Calculated properties

PET-MAD-S 1.6 (machine-learned potential) gives YScIn₆ in P4/mmm (remark: without LO-TO splitting) a highest optical phonon frequency at Γ of 178 cm⁻¹.
GFN1-xTB (tight binding) gives In4BP5 in I-4m2 (remark: without LO-TO splitting) a highest optical phonon frequency at Γ of 563 cm⁻¹.
DFT-HSE06 predicts that Ag2CdSiSe2Te2 in Fmm2 (+2% biaxial strain in the (001) plane, other dimensions held) has a calculated direct gap Eg,dir of 0.949 eV, a strain-induced change in total energy of 6.376 meV per atom and a half-trace of the in-plane stress tensor (compression negative) of 1.814 GPa.
DFT-HSE06 gives Ba₂Ru₂AsPF₂ in Imma a calculated band-gap energy of 0.00 eV.
DFT-r2SCAN predicts that ordered Ga₂Si₀.₇₅Ge₀.₂₅O in C2 ((100) in-plane biaxial strain of +1.5%) has a near-Fermi-level density of states (DOS, window half-width ≈ 0.4 eV) of 0.086 states/eV per atom, a strain-induced change in total energy of 4.137 meV per atom and a half-trace of the in-plane stress tensor (compression negative) of 2.687 GPa.
DFT-PBEsol gives CrFe2Rh in I-4m2 (remark: doubtful) an a-axis lattice constant of 3.606 Å, a unit-cell parameter c of 7.315 Å, a ρ_calc of 9.306 g cm⁻³ and an average nearest-neighbor distance of 2.550 Å.
PET-OMAD-S (machine-learned potential) gives PtAg₃ in P6₃/mmc (P63/mmc starting geometry) a cell volume per atom of 17.7 A^3/atom.
GW (G0W0 from r2SCAN) gives SNF in P4̄2₁c a calculated direct gap Eg,dir of 6.235 eV and a median of the energy distribution of optical transitions of 11.93 eV.
DFT-r2SCAN predicts that Sc9Al3N2 in P-3m1 (+1.5% biaxial strain in the (0001) plane) has a strain component in the direction normal to (0001) of -0.592 %.
PET-OMat-S (machine-learned potential) predicts that SnNi₃S₄ in P4̄3m has a formation energy from the elements of -0.04 eV/atom.
DFT-HSE06 predicts that Cd₅HgS₃TeSe₂ in Cm has a cell volume per atom of 28.3 A^3/atom.
HISS predicts that YMn3Ga9 in C2/m has a calculated band-gap energy of 0.00 eV.
DFT-PBEsol gives GaBN₂ in P3m1 ((0001) in-plane biaxial strain of +1%) a mh* (harmonic average over directions) of 0.702 m₀, a strain-induced change in total energy of 2.642 meV per atom and a half-trace of the in-plane stress tensor (compression negative) of 5.075 GPa.
PET-MAD-S 1.6 (machine-learned potential) gives tetragonal strontium hafnate in I4/mcm (under uniaxial strain of +0.75% in the [110] direction) a cell volume per atom of 13.7 A^3/atom.
DFT-HSE06 predicts that ordered Mg₀.₅Hg₀.₅Se₀.₂₅Te₀.₇₅ in R3m has a calculated band-gap energy of 0.41 eV.
DFT-HSE06 predicts that MgSiO3 post-perovskite in Cmcm has a distance from silicon to the furthest atom in its first coordination sphere of 1.800 Å.
DFT-PBEsol predicts that Cs3VO2S2 in Imm2 has a formation energy from the elements of -1.68 eV/atom.
DFT-r2SCAN predicts that MnFe₂Ni₈ in C2/m (remark: doubtful: it includes the strain energy of another functional's geometry) has a formation energy from the elements of -0.10 eV/atom.
DFT (LDA) predicts that ScHSSe in Cmc21 (+3% biaxial strain in the (010) plane, other dimensions held) has an electron band mass of 1.22 m₀.
DFT-PBEsol gives VNi in P4/mmm an elastic constant C33 of 373.1 GPa, an elastic constant C44 of 144.4 GPa, a frequency of the highest optical mode at Γ in the computed cell of 331.6 cm⁻¹, a Poisson's ratio (Voigt–Reuss–Hill average) of 0.322, a speed of sound (longitudinal, polycrystalline) of 6.616 km s⁻¹ and a vt (polycrystal) of 3.390 km s⁻¹.
mTASK predicts that ordered AuScTe₀.₂₅Se₁.₇₅ in Pm has a calculated direct gap Eg,dir of 1.746 eV.
MACE-MPA-0 (machine-learned potential) gives YScSe in P4/nmm ((001) in-plane biaxial strain of -0.8%) a cell volume per atom of 21.8 A^3/atom.
DFT-HSE06 gives PtSnSe₃ in P1 (P1 ordering) a calculated band-gap energy of 0.32 eV.
r2SCAN+rVV10 gives MoW2Se3Te3 in P3m1 a formation energy from the elements of -0.17 eV/atom.